Computed values

As measured, Si0.5Ge0.5 (alloy, amorphous) has an optical gap of 1.43 eV (film, hydrogenated a-Si,Ge:H, about 50 at.% Ge, magnetron sputtered, Tauc plot). DFT-HSE06 predicts that hexagonal SiGe (space group P-6m2) has a computed largest spacing between adjacent energy levels near the Fermi level of 0.864 eV and a computed HOMO-LUMO gap of 0.864 eV.
DFT-HSE06 gives trigonal TaWMo₂C₄ (tantalum tungsten molybdenum carbide) (space group P3m1) a computed energy band gap of 0.0 eV.
DFT-HSE06 gives neutral Ta on the Nb site in hexagonal Ta₃Nb₂N₅ (tantalum niobium nitride) (space group P-6m2) (cell size N_atoms = 40) a density of states within about 0.4 eV of the Fermi energy of 0.031 states/eV per atom.
DFT-PBEsol predicts that a (001) slab of orthorhombic ZrNiGe (zirconium nickel germanide) (space group Pnma) (10.9-Å-thick slab) has a workfunction of 3.6 eV.
DFT-r2SCAN gives a (010) slab of monoclinic V₂CuGa intermetallic (space group P2₁/m) (4.7-Å-thick slab) a workfunction of 4.0 eV.
r²SCAN+SOC predicts that Ta3Mo (space group P-1) has a density of states within about 0.4 eV of the Fermi energy of 1.006 states/eV per atom.
DFT-HSE06 gives tetragonal Zr₃GeO₈ (space group I-42m) a computed largest spacing between adjacent energy levels near the Fermi level of 5.745 eV and a computed HOMO-LUMO gap of 5.745 eV.
DFT-HSE06 gives a monoclinic PbSnSTe(010) slab (space group P2₁/m) (6.5-Å-thick slab) an ionisation energy of 4.7 eV.